Simulation summary

[DFT-r2SCAN] Nb2WCN2 (space group P-6m2), (11-20) surface, 7.3 Å film: mean distance to the nearest neighbour = 2.118 Å, distance between the film's outermost nuclei = 5.824 Å, shortest distance between two atoms = 1.985 Å
[r²SCAN+SOC] hexagonal Ti4InGeN2 (11-20) surface (space group P-6m2), 4.5-Å-thick slab (remark: doubtful: it includes the strain energy of another functional's geometry): surface energy = 1.90 J/m²
[DFT-HSE06] beta-Si3N4 (space group P63/m), Pd substituting for Si, 1 in 18: calculated widest gap near the Fermi level = 2.866 eV, calculated gap between filled and empty levels = 1.529 eV, net spin moment of the cell = 2 μB, largest spin moment on one atom = 0.709 μB [measured: undoped Si3N4 (amorphous): band gap 5.0 eV (approximate value)]
[DFT-HSE06] tetragonal ordered Ga0.2Al0.8P0.4As0.6 (100) surface (space group I-4m2), 5.9-Å-thick slab: calculated smallest direct gap = 1.161 eV
[DFT-HSE06] tetragonal Ag3AsS4 (space group I-42m), Se dopant on a S site, substitution level 1/32: substitution energy = 0.07 eV
[DFT-PBEsol] cubic NaBa4Ta3O12 (space group Im-3m): shear modulus (Hill average) = 85.47 GPa, Young's modulus (Hill average) = 212.2 GPa, elastic constant C11 = 268.1 GPa, elastic constant C12 = 71.26 GPa, elastic constant C44 = 77.78 GPa, Poisson's ratio (Hill average) = 0.242
[DFT-HSE06] trigonal ordered Cs0.5K0.5ZnAs (11-20) surface (space group P-3m1), 8.4-Å-thick slab: calculated smallest direct gap = 1.717 eV
[WC] monoclinic PtPd2Ni5Ge8 (space group Pm), Ru dopant on a Pd site (next to 6 Ge, 2 Ni and 2 Pt), substitution level 1/4 (remark: doubtful: it includes the strain energy of another functional's geometry): substitution energy = 0.45 eV